First-principles data

compound	theory	remark	result
tetragonal lanthanum oxychloride (001) grown on hexagonal perovskite Ba5Nb4O15(0001)	r2SCAN+rVV10	-	work of separation 0.270 J/m²; shortest distance across 3.24 Å; interface dipole 0.287 eV
Pnma YScO3(100) on I-42d ZnGeP2(110)	r2SCAN+rVV10	-	work of separation 1.28 J/m²; shortest distance across 1.87 Å; interface dipole -1.32 eV
hexagonal YGa2(0001) grown on hexagonal cadmium selenide (0001)B, lattice match 3	r2SCAN+rVV10	this method failed a lab check: work of separation	work of separation 2.39 J/m²
Pnma La2TiO5(100) on P4/nmm BiOBr(001)	r2SCAN+rVV10	-	work of separation 0.699 J/m²; shortest distance across 2.61 Å; interface dipole -1.03 eV